Computed values

formula & case & theory & remark & valence band edge of H-MoTe2 relative to the vacuum below the polar layer [eV] & conduction band offset (H-MoTe2's edge minus the polar layer's) [eV] & conduction band edge of H-MoTe2 relative to the vacuum below the polar layer [eV] \\
\hline
monolayer H-MoTe2 on a polar monolayer of α-In2Se3 & 2×2 on √3×√3 cells, rotated by 30°, the polar layer strained to fit, the polar layer's dipole away from H-MoTe2, which lies on its sixfold side & rev-vdW-DF2 & not checked against measurements; rough, as the gap is nearly or fully closed & -4.461 & 1.182 & -3.310 \\